Calculated properties

Compound & Symmetry & Theory & Remark & Energy of formation [eV/atom] & measured \\
\hline
LiBa$_{2}$CuP$_{2}$ & P$\bar{6}$m2, no. 187 & HSE & doubtful: it includes the strain energy of another functional's geometry & -0.95 & - \\
ZrHf$_{3}$N$_{4}$ & I4/mmm, no. 139 & HSE & doubtful: it includes the strain energy of another functional's geometry & -1.79 & - \\
ScBrI$_{2}$ & P2$_{1}$/m, no. 11 & HSE & doubtful: it includes the strain energy of another functional's geometry & -1.61 & - \\
WCo$_{3}$Si$_{4}$ & R3, no. 146 & r²SCAN & - & -0.24 & - \\
half-Heusler AuCaBi & - & MS0 & - & -0.83 & - \\
HfZr$_{3}$Au$_{2}$ & P4mm, no. 99 & GGA-PBEsol & - & -0.44 & - \\
La$_{6}$P$_{2}$Se$_{3}$S & C2, no. 5 & r²SCAN+D4 & - & -2.22 & - \\
SrVP$_{2}$O$_{8}$ & C2/m, no. 12 & HSE & - & -2.69 & - \\
PbSn$_{5}$Se$_{6}$ & C2/m, no. 12 & GGA-PBEsol & - & -0.46 & - \\
Nb$_{2}$Ga$_{5}$Pd & C222, no. 21 & r²SCAN+SOC & - & -0.35 & - \\
RbNaCu$_{2}$Se$_{2}$ & P$\bar{3}$m1, no. 164 & HSE & doubtful: it includes the strain energy of another functional's geometry & -0.79 & - \\
Y$_{2}$Pt$_{3}$AuAl$_{2}$ & P3m1, no. 156 & r²SCAN+rVV10 & - & -1.15 & - \\
ScBiSe & I4/mmm, no. 139 & DFT-LDA & doubtful: it includes the strain energy of another functional's geometry & -0.92 & - \\
Cu$_{2}$InGaSe$_{4}$ & I$\bar{4}$2m, no. 121 & MACE-MPA-0+D3(BJ) (machine-learned potential) & - & -0.44 & - \\
MgIn$_{2}$GeN$_{4}$ & Pm, no. 6 & SevenNet-0 (machine-learned potential) & - & -0.19 & - \\
Ta$_{2}$Re$_{2}$S$_{7}$Se & P3m1, no. 156 & r²SCAN & doubtful: it includes the strain energy of another functional's geometry & -0.77 & - \\
Bi$_{3}$AsTe$_{6}$ & R3m, no. 160 & DFT-LDA & - & -0.14 & - \\
Y$_{5}$ScSe$_{3}$S$_{3}$ & Cm, no. 8 & r²SCAN+rVV10 & - & -2.19 & - \\
Cs3ReO4 & I-42m & r²SCAN & - & -1.82 & - \\
RuSbAs & P21/c & r²SCAN & - & -0.28 & - \\
TaNi$_{6}$In & P$\bar{6}$m2, no. 187 & GGA-PBEsol & - & -0.22 & - \\
ZnInAlTe$_{4}$ & I$\bar{4}$, no. 82 & GGA-PBEsol & - & -0.36 & - \\
Ag$_{6}$Al & C2/m, no. 12 & DFT-LDA & doubtful: it includes the strain energy of another functional's geometry & -0.05 & - \\
TiFeO$_{3}$ & Amm2, no. 38 & TM & - & -2.21 & TiFeO3 (ilmenite, R-3): formation enthalpy -288.5 kcal/mol \\